Calculated properties

Crystal  Space group  System  Functional  Remark  Result
MnRh3Sc2(1 0 0) surface  Cmmm  6.5 Å thick film  HSEsol  doubtful: it includes the strain energy of another functional's geometry  surface energy per unit area 2.05 J m-2
Ga5Al3As8  R3m  neutral Al-on-As antisite (site 6 of 8), 48-atom cell  r2SCAN  -  mean radial shift ⟨Δr⟩ of the defect's first neighbours (negative if inward) 0.076 angstrom; maximum host-atom displacement Δr_max 0.101 angstrom
Ba5Ca  Amm2  neutral barium antisite on the calcium site, 36-atom host supercell, Ca-rich regime  PBEsol  -  defect formation energy -0.04 eV
Cd2STe(1 0 0) surface  Pmn21  10.9 Å thick film  HSE06  -  mean nearest-neighbour (NN) spacing 2.583 angstrom; separation of the film's two opposite outermost atomic planes 9.573 angstrom; shortest interatomic distance d_min 2.469 angstrom
BCuSSe(0 1 0) surface  Cc  10.8 Å thick film  PBEsol+D3(BJ)  -  ionization potential (IP) 5.27 eV
Ti2Ir2SiGe  Pmn21  -  HSE12  -  calculated band gap 0.00 eV
InScTe2  R3m  tellurium-site arsenic (site 1 of 2), 1 of 14 replaced  PET-OMat-S (machine-learned potential)  -  energy of substitution 0.85 eV
AsNaSSe  Cc  sodium-site magnesium, 1 of 8 replaced  LDA  doubtful: the cells may differ in a second way, such as a distortion that only some of them made, so their differences needn't come from the stated change  energy of substitution -0.49 eV
Li6S2Se  I4/mmm  -  PBEsol  -  harmonic mean of the directional hole effective masses 0.699 m_e; Voigt–Reuss–Hill shear modulus 30.46 GPa; Hill-averaged Young's modulus 72.90 GPa; stiffness matrix element C11 81.05 GPa; stiffness matrix element C12 18.21 GPa
PtAu5Cu6  Immm  (001) surface, 5.9 Å film  HSE06  -  average DOS within approximately ±0.2 eV of the Fermi level 0.217 states/eV per atom
Ge2N8Si3Zr  Cc  neutral silicon antisite on the germanium site (site 1 of 2), 28-atom host supercell, chemical potentials taken from the elemental phases  HSE06  -  defect formation energy -2.19 eV
BaRh2Zn(11-20) surface  R-3m  4.4 Å thick film  PET-OMat-S (machine-learned potential)  -  surface energy per unit area 0.92 J m-2